Computed values

Compound & Space group & Functional & Compression modulus [GPa] \\
\hline
cubic BiGaZn & F-43m & r2SCAN & 51 \\